{"formula": "Cd6MgSeTe6", "sg": "R3m, rhombohedral", "xc": "PBEsol", "remark": "doubtful", "average electronic part of the relative permittivity": 8.329, "polarization-averaged long-wavelength refractive index": 2.886}
{"formula": "Nb2ZrHfN4", "sg": "P-6m2, hexagonal", "case": "C on the N site (next to 3 Nb and 3 Zr), 1 in 16", "xc": "HSE06", "substitution energy E_sub [eV]": 1.35}